rhombohedral ZnInGaO4 (IGZO) (R3m), Ca_{Ga} defect, ordered model, charge -1 by DFT-PBEsol (remark: its small supercell probably lowers the symmetry) -> on-site force constant of Ca along the softest direction 13.4 eV/Å², on-site IFC of Ca (intermediate axis) 14.5 eV/Å², Ca self-force constant along the stiffest principal axis 14.5 eV/Å²
4H-carborundum (P63mc), Ca_{Si} defect, 4H polytype, quasi-cubic (k) Si site, charge +1, 3 unpaired electrons by hybrid DFT (HSE06) (remark: its small supercell probably lowers the symmetry; from a small supercell, whose images affect the defect strongly) -> on-site force constant of Ca along the softest direction 9.3 eV/Å², on-site IFC of Ca (intermediate axis) 12.9 eV/Å², Ca self-force constant along the stiffest principal axis 13.3 eV/Å²